Computed values

chalcopyrite MgGeP2, lithium substitutional on magnesium, under the most favorable growth conditions for the defect / r2SCAN with HSE06 band edges (remark: further charges may be stable) / E_form (E_F at midgap) 0.72 eV
ordered Mg0.25Hg0.25Zn0.5S [I-42m], lanthanum substitutional on mercury, under the most favorable growth conditions for the defect / r2SCAN with HSE06 band edges (remark: further charges may be stable) / E_form (E_F at midgap) 1.59 eV
beta-SbO2, carbon substitutional on oxygen, Wyckoff site 8f, x = 0.19, y = 0.45, z = 0.68, optimal growth conditions for forming this defect / r2SCAN with HSE06 band edges / E_form (E_F at midgap) 5.23 eV
CuInW2O8 [C2/c], tin substitutional on indium, under the most favorable growth conditions for the defect / r2SCAN with HSE06 band edges (remark: further charges may be stable) / E_form (E_F at midgap) 1.12 eV